Calculations on Ga-site Pt in monoclinic IGZO [P2/m] (Ga and Zn ordered in rows, charge 0, spin 1/2, about Cs symmetry, nucleus: Zn with 4 O at 1.98 to 2.01 Å, 3.11 Å from the atom with the most spin, mean of 2 alike) with HSE06 hybrid DFT (remark: the isotropic part lacks core polarization) yield a ⁶⁷Zn Fermi contact parameter a of -5.88 MHz and an axial component (A∥ − A_iso)/2 of the ⁶⁷Zn hyperfine tensor of -0.79 MHz.
Calculations on a vacancy of O in wurtzite ZnO [P63mc] (charge +1, spin 1/2, about C3v symmetry, nucleus: Zn with 3 O at 1.93 to 1.94 Å, with the most spin, mean of 3 alike) with PBEsol on HSE06 geometries (remark: this charge is never the stable one; the isotropic part lacks core polarization) yield a ⁶⁷Zn Fermi contact parameter a of 63.5 MHz and an axial component (A∥ − A_iso)/2 of the ⁶⁷Zn hyperfine tensor of 4.75 MHz.